Compound, Space group, System, Method, Remark, Electron band mass [m_e]
palmierite-type strontium orthovanadate, -, -, DFT-PBEsol, -, 2.00
RbAgH2Br4, I222, -, DFT (LDA), -, 0.36
Ga2TeSe4, C2/m, -, r2SCAN+D3(BJ), -, 0.38
Sn2O3, C2/m, -, HSE06+D3(BJ), -, 0.35
CsHgBiF6, P312, -, DFT (r2SCAN), doubtful, 8.38
ordered AlP0.5As0.5, I-42d, -, WC, doubtful, 0.31
RbGaSbH, P3m1, -, DFT (r2SCAN), -, 0.08
Cs5AgO2Te, P4/mmm, -, rMS-RPBEl, -, 0.58
Lu3InS2O4, P1, -, DFT-PBEsol, -, 0.38
As2O3 (arsenic trioxide), C2, -, DFT (LDA), -, 1.34
AlGa7Ge4O20, P2, -, DFT-PBEsol, -, 0.30
In6TeS2Se3, Cm, -, DFT (LDA), doubtful: the gap is so narrow that the bands may be inverted, 0.07
Tl2O (thallium(I) oxide), R-3m, "two-dimensional structure, layer number N = 1", DFT (LDA), -, 0.09
SrRhO6At, P312, -, SCAN, -, 1.39
InGa2Sb3, Cmc2_1, -, TASK, -, 0.03
Cd3HgSeS3, Amm2, -, PBEsol+D3, doubtful: the gap is so narrow that the bands may be inverted, 0.04